1. amorphous multicomponent oxide with In, Ga and Zn cations in a mole ratio of 4:1:1, O atom (bonded to 1 In, 1 Ga and 1 Zn; 3.74 Å from the defect) at an O vacancy with one H 3.2 Å away (charge -1; as H on metal; the missing O was bonded to 2 In, 1 Ga and 1 Zn; the metals nearest to the vacant site are Ga at 1.5 Å, In at 1.9 Å, In at 2.1 Å, Ga at 3.7 Å and In at 3.8 Å): DFT-r2SCAN (remark: such values missed their lab check; a learned potential made the glass; it may ionize in a larger cell; metals trap two of the electrons, and in HSE06 such forms are almost never as stable as charge +1; includes a lasting rearrangement of the glass) quadrupole coupling C_Q of ¹⁷O 3.33 MHz, field-gradient asymmetry η 0.39
2. amorphous multicomponent oxide with In, Ga and Zn cations in a mole ratio of 3:1:1, O atom (bonded to 2 In and 1 Ga; 3.19 Å from the defect) at an O vacancy holding one H (charge +1; as H on metal; the missing O was bonded to 3 In and 1 Zn; nearest metals In at 2.1 Å, In at 2.2 Å, Zn at 2.6 Å, In at 2.7 Å and Zn at 2.9 Å): HSE06 on r²SCAN geometries (remark: such values missed their lab check; a learned potential made the glass) quadrupole coupling C_Q of ¹⁷O 5.67 MHz
3. amorphous multicomponent oxide with In, Ga and Zn cations in a mole ratio of 3:2:1, O atom (bonded to 3 In; 2.77 Å from the defect) at an O vacancy (charge +2; the missing O was bonded to 2 In, 1 Ga and 1 Zn; nearest metals In at 2.5 Å, Zn at 2.5 Å, In at 2.6 Å, Ga at 3.1 Å and Ga at 3.1 Å): HSE06 on r²SCAN geometries (remark: such values missed their lab check; a learned potential made the glass) quadrupole coupling C_Q of ¹⁷O 5.56 MHz
4. amorphous In-Ga-Zn oxide (In:Ga:Zn = 1:2:1), O atom (bonded to 1 In, 1 Ga and 1 Zn; 3.10 Å from the defect) at an O vacancy holding two H (charge 0; as two H on metals; the missing O was bonded to 2 Ga and 1 Zn; nearest metals Ga at 1.7 Å, Zn at 2.6 Å, Ga at 2.6 Å, Ga at 3.1 Å and Ga at 3.1 Å): HSE06 on r²SCAN geometries (remark: such values missed their lab check; a learned potential made the glass; includes a lasting rearrangement of the glass) quadrupole coupling C_Q of ¹⁷O 5.72 MHz
5. amorphous gallium zinc oxide with an atomic Ga:Zn ratio of 1:1, O atom (bonded to 2 Ga and 1 Zn; 3.50 Å from the defect) at an O vacancy with one H 2.2 Å away (charge -1; as H on metal; the missing O was bonded to 1 Ga and 3 Zn; the metals nearest to the vacant site are Zn at 1.5 Å, Zn at 1.9 Å, Zn at 2.1 Å, Ga at 2.3 Å and Ga at 3.4 Å): LAK on r²SCAN geometries (remark: such values missed their lab check; a learned potential made the glass; the structure isn't a minimum in HSE06; metals trap two of the electrons) quadrupole coupling C_Q of ¹⁷O 5.44 MHz
6. amorphous gallium zinc oxide with an atomic Ga:Zn ratio of 2:1, O atom (bonded to 3 Ga at 1.86 to 1.88 Å) (the 2nd highest in coupling of 3 such), defect-free quenched configuration #8: HSE06 on r²SCAN geometries (remark: such values missed their lab check; a learned potential made the glass) quadrupole coupling C_Q of ¹⁷O 5.75 MHz
7. amorphous In-Ga-Zn oxide (In:Ga:Zn = 1:1:2), O atom (bonded to 2 In and 2 Zn; to 2 In and 1 Zn without the defect; 3.17 Å from the defect) at an O vacancy holding one H (charge -1; as H on metal; the missing O was bonded to 1 In, 1 Ga and 2 Zn; nearest metals In at 1.6 Å, Ga at 1.6 Å, Zn at 2.5 Å, Ga at 2.9 Å and Zn at 2.9 Å): DFT-r2SCAN (remark: such values missed their lab check; a learned potential made the glass; metals trap two of the electrons, and in HSE06 such forms are almost never as stable as charge +1) quadrupole coupling C_Q of ¹⁷O -3.10 MHz, field-gradient asymmetry η 0.63
8. amorphous multicomponent oxide with In, Ga and Zn cations in a mole ratio of 1:4:1, O atom (bonded to 1 In and 2 Ga; 2.94 Å from the defect) at interstitial H (charge -1; as a hydroxyl; nearest metals Ga at 2.5 Å, Ga at 2.7 Å, In at 2.7 Å, In at 2.7 Å and Zn at 2.8 Å): LAK on r²SCAN geometries (remark: such values missed their lab check; a learned potential made the glass; metals trap two of the electrons, and in HSE06 such forms are almost never as stable as charge +1; includes a lasting rearrangement of the glass) quadrupole coupling C_Q of ¹⁷O 3.87 MHz
9. amorphous In-Zn oxide (In:Zn = 2:1), O atom (bonded to 3 In and 1 Zn at 2.06 to 2.18 Å), defect-free, quenched sample 5: DFT-r2SCAN (remark: such values missed their lab check; a learned potential made the glass) quadrupole coupling C_Q of ¹⁷O -2.83 MHz, field-gradient asymmetry η 0.24
10. amorphous Ga-Zn oxide (Ga:Zn = 5:1), O atom (bonded to 2 Ga and 1 Zn; 3.44 Å from the defect) at interstitial H (charge -1; as a hydroxyl; nearest metals Zn at 2.5 Å, Ga at 2.5 Å, Ga at 2.6 Å, Ga at 2.6 Å and Ga at 2.8 Å): LAK on r²SCAN geometries (remark: such values missed their lab check; a learned potential made the glass; metals trap two of the electrons) quadrupole coupling C_Q of ¹⁷O 5.04 MHz
11. a-InGaZnO₄ (cooling rate 3 K/ps), O atom (bonded to 1 In, 1 Ga and 2 Zn; 3.59 Å from the defect) at an O vacancy holding one H (charge -1; as H on metal; the missing O was bonded to 2 Ga and 2 Zn; nearest metals Ga at 1.6 Å, Zn at 1.7 Å, Zn at 2.0 Å, Ga at 2.5 Å and Zn at 3.4 Å): DFT-r2SCAN (remark: such values missed their lab check; a learned potential made the glass; it may ionize in a larger cell; metals trap two of the electrons, and in HSE06 such forms are almost never as stable as charge +1; the sign means little, as η is near 1) quadrupole coupling C_Q of ¹⁷O -1.80 MHz, field-gradient asymmetry η 0.96
12. amorphous indium gallium oxide with an atomic In:Ga ratio of 1:2, O atom (bonded to 3 Ga at 1.84 to 1.96 Å), defect-free quenched configuration #8: HSE06 on r²SCAN geometries (remark: such values missed their lab check; a learned potential made the glass) quadrupole coupling C_Q of ¹⁷O 6.11 MHz
13. amorphous In2O3, O atom (bonded to 3 In; 2.93 Å from the defect) at an O vacancy holding one H (charge +1; as H on metal; the missing O was bonded to 3 In; nearest metals In at 2.1 Å, In at 2.2 Å, In at 2.3 Å, In at 3.1 Å and In at 3.2 Å): LAK on r²SCAN geometries (remark: such values missed their lab check; a learned potential made the glass) quadrupole coupling C_Q of ¹⁷O 5.14 MHz
14. amorphous In-Zn oxide (In:Zn = 1:1), O atom (bonded to 4 Zn; 3.60 Å from the defect) at interstitial H (charge -1; as a hydroxyl; nearest metals Zn at 2.5 Å, Zn at 2.5 Å, In at 2.6 Å, In at 2.9 Å and In at 3.1 Å): LAK on r²SCAN geometries (remark: such values missed their lab check; a learned potential made the glass; it may ionize in a larger cell; metals trap two of the electrons, and in HSE06 such forms are almost never as stable as charge +1; includes a lasting rearrangement of the glass; the sign means little, as η is near 1) quadrupole coupling C_Q of ¹⁷O 1.77 MHz
15. amorphous In-Ga oxide (In:Ga = 1:5), O atom (bonded to 1 In and 2 Ga; 3.25 Å from the defect) at an O vacancy (charge 0; the missing O was bonded to 3 Ga; nearest metals Ga at 1.5 Å, Ga at 1.8 Å, Ga at 2.4 Å, Ga at 2.9 Å and In at 3.6 Å): LAK on r²SCAN geometries (remark: such values missed their lab check; a learned potential made the glass) quadrupole coupling C_Q of ¹⁷O 5.04 MHz
16. amorphous multicomponent oxide with In, Ga and Zn cations in a mole ratio of 2:3:1, O atom (bonded to 3 In; 2.86 Å from the defect) at an O vacancy holding one H (charge +1; as H on metal; the missing O was bonded to 2 In, 1 Ga and 1 Zn; nearest metals Ga at 2.1 Å, In at 2.2 Å, Zn at 2.3 Å, In at 2.9 Å and Ga at 3.5 Å): DFT-r2SCAN (remark: such values missed their lab check; a learned potential made the glass) quadrupole coupling C_Q of ¹⁷O 4.94 MHz, field-gradient asymmetry η 0.49